Formula	Case	Theory	Remark	Result
gas-phase bond fission of GaFBr2 yielding GaBr2 + F	-	CCSD(T)//ωB97X-D3(BJ)	not checked against measurements	0 K bond dissociation energy 5.22 eV
a free-standing (0001) film of 6 cation layers cut from α (corundum, R-3c) Ga2O3	indexed on a 5.0 × 5.0 × 13.4 Å cell, with 2 H2O taken up on each face per 22 Å² cell	r2SCAN+rVV10	not checked against measurements	mean Bader charge on H2O at the surface with no bonds to cations 0.01 e
bare Cu(111) surface	ordered monolayer of the carboxylic acid C13H26O2 (R-COOH → RCOO* + ½ H2, R = dodecyl), 2-molecule cell, 5.21 molecules/nm²	optB88-vdW on rev-vdW-DF2 geometries	this kind of calculation missed its lab check; such changes were mostly too negative; noisy by about 0.05 eV	Φ_coated − Φ_uncoated -1.01 eV
the reaction SiCl* + H* → HCl* + Si* on Ru/Si-terminated CsCl-type RuSi(110)	-	RPBE//rev-vdW-DF2	not checked against measurements	surface reaction energy ΔE, each adsorbate in its own cell 1.60 eV